{"formula": "amorphous mixed oxide of indium, gallium and zinc in the atomic proportions 5:1:6", "case": "Zn atom (bonded to 4 O; 3.37 Å from the defect) at an O vacancy with one H 2.6 Å away (charge -1; as H on metal; the missing O was bonded to 2 In and 2 Zn; the metals nearest to the vacant site are In at 1.6 Å, In at 1.9 Å, Zn at 2.6 Å, Zn at 2.7 Å and Zn at 2.9 Å)", "xc": "r2SCAN", "remark": "not checked against measurements; a learned potential made the glass; it may ionize in a larger cell; metals trap two of the electrons, and in HSE06 such forms are almost never as stable as charge +1; without the cell's charged background, about 0.2 eV higher per unit of positive charge; with the core hole its sign may differ", "initial-state Zn 1s binding-energy shift (relative to its element's mean in the defect-free film) [eV]": -0.27, "initial-state Zn 1s binding-energy shift (relative to the same atom without the defect) [eV]": -0.24}
{"formula": "interstitial Be in amorphous Ni60Nb40", "case": "atom relaxed after insertion at the largest voids, unweighted mean over sites", "xc": "r2SCAN", "remark": "this method missed its lab check; a learned potential made the glass; other atoms move most in some hops; single hops understate the barrier to diffusion", "barrier of the easiest single hop [eV]": 1.15}
{"formula": "an adatom of Pd on free-standing monolayer 1T-SnSe2", "xc": "rev-vdW-DF2", "remark": "the adatom has sunk in, nearly as a split interstitial; not checked against measurements", "binding energy of the free neutral atom to the sheet (positive if bound) [eV]": 3.76}
{"formula": "Al3Sc", "sg": "Pm-3m", "case": "Be diffusion by exchange with a vacancy, Al sublattice, paired with V_Al, rich limits at the elemental references or the onset of spontaneous vacancy formation, other compounds not considered", "xc": "RPBE on r2SCAN geometries", "remark": "the same calculation in r2SCAN missed its lab check; diffusion in real samples may be far faster", "activation energy of diffusion with equilibrium vacancies (Al-rich) [eV]": 2.36, "activation energy of diffusion with equilibrium vacancies (Sc-rich) [eV]": 1.78}
{"formula": "reaction MoH2Cp2(g) + 2 SiHCl3(g) + 3 H2(g) → MoSi2(s) + CpH(g) + 3/2 C2H4(g) + C2H2(g) + 6 HCl(g)", "xc": "RPBE//rev-vdW-DF2", "remark": "this method missed its lab check, putting depositions too far uphill", "electronic reaction energy [eV]": 4.44, "reaction free energy with each gas at 1 bar (200 °C) [eV]": 1.81, "reaction free energy with each gas at 1 bar (300 °C) [eV]": 1.24, "reaction free energy with each gas at 1 bar (400 °C) [eV]": 0.68}
{"formula": "Hf(MeCp) adsorbed on Hf/N-terminated HfN(100)", "xc": "optB88-vdW//rev-vdW-DF2", "remark": "the same calculation in rev-vdW-DF2 missed its lab check", "formation energy (against Hf(s), CH4(g) and H2(g)) [eV]": 5.48}
{"formula": "clean (111) surface of silicon in its 2×2 adatom reconstruction", "case": "reaction In(CH3)3(g) → In(CH3)2* + CH3* (dissociative adsorption; In(CH3)2 goes to the Si rest atom and CH3 to the Si adatom) at an adatom and the nearest rest atom (bare Si and bare Si), surface cell area 1.54 nm²", "xc": "HSE06-D3(BJ)//r2SCAN+rVV10", "remark": "r2SCAN+rVV10 missed its lab check on barriers", "activation barrier (from the adsorbed state) [eV]": 0.04, "transition-state energy (relative to the separated reactants) [eV]": -1.23, "reverse barrier [eV]": 1.89}
{"formula": "crystalline InGaZnO4 (R3m) at a substitutional P doping level of 1.4×10²¹/cm³ (Zn-site fraction 11.1%)", "case": "layered Ga/Zn ordering, periodically repeated neutral impurities of C_s symmetry, r2SCAN lattice of the pure host crystal, spin-orbit coupling not included", "xc": "TASK on r2SCAN geometries", "remark": "not checked against measurements; the host is distorted throughout the cell; another form is close in energy, and other methods may prefer it; the valence band edge is ill-defined", "computed mean energy of the P p level in the gap (above the valence band edge) [eV]": 1.36, "computed bottom of the P p level in the gap (above the valence band edge) [eV]": 1.20, "computed top of the P p level in the gap (above the valence band edge) [eV]": 1.40, "filling of the P p level in the gap [%]": 100, "share on P of the P p level in the gap [%]": 32}
{"formula": "amorphous InGaZnO4 (cooled at 3 K/ps)", "case": "O atom (bonded to 1 In, 1 Ga and 2 Zn; 3.61 Å from the defect) at an O vacancy holding one H (charge -1; as H on metal; the missing O was bonded to 3 Ga; nearest metals Ga at 1.7 Å, Ga at 2.0 Å, Ga at 2.2 Å, Ga at 3.0 Å and Zn at 3.3 Å)", "xc": "r2SCAN", "remark": "such values missed their lab check; a learned potential made the glass; metals trap two of the electrons, and in HSE06 such forms are almost never as stable as charge +1", "quadrupole coupling C_Q of ¹⁷O [MHz]": -2.59, "field-gradient asymmetry η": 0.25}
{"formula": "a 6-layer stack of WS2 in AbA BcB AbA CaC BcB CaC stacking", "case": "sites lettered from the bottom, anions in capitals", "xc": "r2SCAN+rVV10", "lattice constant (fixed at the lone layer's) [Å]": 3.173, "electrostatic potential step (vacuum above minus below) [mV]": 57.7, "out-of-plane 2D polarization (positive upward) [pC/m]": 0.511}
{"formula": "HfO2/SiO2 on Si0.75Ge0.25(001) strained to Si", "case": "Si atom (bonded to 1 H at 1.48 Å, 2 Si at 2.32 to 2.33 Å and 1 Ge at 2.38 Å; bonded to the added H; 1.6 Å into the Si0.75Ge0.25 from the Si0.75Ge0.25/SiO2 interface at the channel's upper face) at a Si vacancy with added 3 H (charge 0; spin moment 1 μB; 2.9 Å into the Si0.75Ge0.25 from the Si0.75Ge0.25/SiO2 interface at the channel's upper face) in a stack", "xc": "HSE06", "remark": "one small model of the interface; the alloy is an ordered stand-in", "intrinsic-atomic-orbital (IAO) charge of Si (ground state) [e]": 0.04}
{"formula": "second intermediate of Zr–O bond scission in Zr(OH)3–OZr(OH)3 (ZrO2 cluster model) by aqueous H2O2 with an unbroken O–O bond", "case": "3 further explicit waters, etchant at 1 mol/L, a path on which the metal first binds the new group; at this point: with the bond whole and a new group other than water on the metal", "xc": "ωB97M-V/SMD//B3LYP-D4", "Zr-O Wiberg bond order (bond to the leaving group)": 0.46}